r²SCAN predicts that a Ga atom (bonded to 4 O; 3.48 Å from the defect) at an O vacancy (charge 0; the missing O was bonded to 1 In, 1 Ga and 1 Zn; nearest metals Zn at 1.3 Å, Ga at 2.0 Å, In at 2.4 Å, Ga at 3.2 Å and Ga at 3.5 Å) in a-InGaZnO4 obtained at a quenching rate of 270 K ps⁻¹ (remark: such values missed their lab check; a learned potential made the glass) has a ⁷¹Ga C_Q of -22.2 MHz and an EFG asymmetry parameter η of 0.62.
r²SCAN gives the Σ5 (210)[001] symmetric tilt grain boundary in C11b WSi2 (remark: not checked against measurements) a work of separation (W_sep) of 3.49 J/m2.
HSE06 + Boltzmann transport with a constant mean free path predicts that shandite-type Rh3In2S2 (at the r2SCAN equilibrium geometry) (remark: the same calculation in r2SCAN missed its lab check) has an initial slope dρ_H/dB of the ordinary Hall resistivity for B ∥ a at 295 K (negative if electron-like) of 4.56 ×10⁻¹⁰ m³/C, a weak-field ordinary Hall constant at 295 K for a c-axis field (positive if hole-like) of 7.02 ×10⁻¹⁰ m³/C and an ordinary Hall effect (OHE) coefficient averaged over orientations at 295 K (weak field, negative for electrons) of 5.38 ×10⁻¹⁰ m³/C.
DD-PBE0 on HSE06 geometries gives an iron interstitial defect in α-quartz silicon(IV) oxide (P3221, no. 154) (charge +1, spin 3/2, about C2 symmetry, nucleus: Si with 4 O at 1.59 to 1.64 Å, 2.73 Å from the atom with the most spin) a Voronoi atomic spin population ρ of -0.001 electrons.